| compound | symmetry | system | theory | remark | result |
|---|---|---|---|---|---|
| Ni9Ca2Sr | R-3m | - | DFT (PBEsol) | - | DOS spin polarization near EF -29.34 %; largest single-site spin moment (m_max) 0.365 Bohr magnetons |
| Rh2CrAg | P4/mmm | fixed MgCrRh2 cell | WC | - | calculated band gap 0.00 eV |
| U4ReOsAl6 | P-3m1 | +1.5% uniaxial strain along [0001] | MS-B86bl | - | net magnetic moment μ 0.74 Bohr magnetons per atom |
| Zn6Cu2Mg | C2/m | - | HSE06 hybrid DFT | doubtful: it includes the strain energy of another functional's geometry | formation energy -0.03 eV per atom |
| CoAl7MoTa2 | Cm | - | PET-OMat-S (machine-learned potential) | - | polycrystalline shear modulus in the Voigt-Reuss-Hill approximation 73.73 GPa; E_Hill 187.8 GPa; polycrystalline Poisson's ratio ν (Hill average) 0.274; polycrystalline longitudinal sound velocity 5.838 km/s; transverse wave speed cT in a polycrystalline solid 3.259 km/s; θD from the mean sound velocity 434.7 K |
| epsilon-Co | P4_132 | (110)-plane biaxial strain: -3% | EAM (force field) | - | strain energy per atom 16.84 meV/atom; half-trace of the in-plane stress tensor (compression negative) -8.002 GPa |
| Ba2TaO4 | I4/mmm | -1.6% uniaxial strain along [001] | MACE-MPA-0 (machine-learned potential) | - | strain energy per atom 1.252 meV/atom; uniaxial stress (tension positive) -1.517 GPa |
| Fe3Pd4Si | I4/mmm | - | HSE06 hybrid DFT | not the ground state | cell volume per atom 14.2 Å3/atom |
| GaNiRhMn | Pmmm | - | DFT-LDA | - | bulk elastic modulus 213 GPa |
| Ti3SnC2Se2 | P3m1 | at p = 6 GPa | r2SCAN meta-GGA | - | cell volume per atom 14.7 Å3/atom |
| LaScSe3 | P2_1/m | - | r2SCAN meta-GGA | - | min. optical phonon freq. at Γ (imag. as negative) 33.47 1/cm |
| Pt3ZrSSe7 | Cm | - | MACE-MPA-0 (machine-learned potential) | doubtful: it includes the strain energy of another functional's geometry | formation energy -0.57 eV per atom |